r2SCAN+U+rVV10 predicts that Tl2VBr4F2 [I4/mmm] has an in-plane (ab) hole effective mass of 1.2 m₀ and a hole effective mass along the c axis of 0.45 m₀.
DFT-r2SCAN gives Y2PdAu3Al4 [P-4m2] a bulk modulus of 114 GPa.
DFT-r2SCAN gives TbTmSi2O7 [C2] an electron effective mass m* of 0.53 m₀.
r2SCAN+rVV10 shifted to the HSE06 gap gives C24H42As2Cl2Pd [P-1] a direct-transition absorption onset at α = 1 × 10⁴ cm⁻¹ of 3.62 eV, a theoretical offset of the absorption onset above the band gap of 0.07 eV, a direct-transition absorption onset at α = 10 × 10⁴ cm⁻¹ of 3.67 eV, an absorption coefficient at 589 nm from direct transitions of 0.00 per μm and a maximum theoretical PV efficiency for a 0.5-micrometer-thick absorber (direct absorption only) of 0.9 %.
DFT-r2SCAN gives In8Hg [I4/mmm] a Hg 5d orbital occupancy per atom of 9.9, an occupied Hg 5d band center relative to the Fermi level of -7.45 eV, an In 5s orbital occupancy per atom of 1.3, an occupied In 5s band center relative to the Fermi level of -4.50 eV, an In 5p orbital occupancy per atom of 1.8 and an occupied In 5p band center relative to the Fermi level of -3.61 eV.
r2SCAN+rVV10 gives C7H6BrN5 [P-1] a theoretical minimum direct energy gap of 3.40 eV.
DFT-r2SCAN gives LaBa2F7 [P2_1/c] a DOS effective mass md* of the conduction band of 13 m₀, a CB effective density of states at 300 K of 1.2e+21 cm^-3, an energy offset of the second conduction band from the first of 0.00 eV, a hole mass of 5.0 m₀, a hole DOS effective mass of 4.3 m₀ and a NV (300 K) of 2.2e+20 cm^-3.
r2SCAN+rVV10 shifted to the HSE06 gap gives Cs8In2O7 [P21/c] a direct-transition absorption onset at α = 1 × 10⁴ cm⁻¹ of 3.65 eV, a theoretical offset of the absorption onset above the band gap of 0.26 eV, a direct-transition absorption onset at α = 10 × 10⁴ cm⁻¹ of 4.39 eV, an absorption coefficient at 589 nm from direct transitions of 0.00 per μm and a maximum theoretical PV efficiency for a 0.5-micrometer-thick absorber (direct absorption only) of 0.7 %.
DFT-r2SCAN predicts that Y2(CN2)NBr [Cmmm] has an electron effective mass along b of 0.53 m₀, a me* along c of 0.77 m₀ and an electron effective mass along [100] of 1.1 m₀.
DFT-r2SCAN predicts that AlAg2BaS4 [I222] has an interband part of Im ε(ω) at a photon energy of 0.5 eV of 14, an interband part of Im ε(ω) at a photon energy of 0.75 eV of 8.3, an interband part of Im ε(ω) at a photon energy of 1 eV of 4.4, an interband part of Im ε(ω) at a photon energy of 1.25 eV of 2.5, an interband part of Im ε(ω) at a photon energy of 1.5 eV of 2.5 and an interband part of Im ε(ω) at a photon energy of 2 eV of 1.9.
DFT-r2SCAN gives AlZn6Ca12 [Im-3] an interband part of Im ε(ω) at a photon energy of 3 eV of 4.0 and an interband part of Im ε(ω) at a photon energy of 5 eV of 3.1.
DFT-r2SCAN predicts that W3Te4Se2 [P3m1] has a non-SOC r2SCAN band gap of 0.42 eV.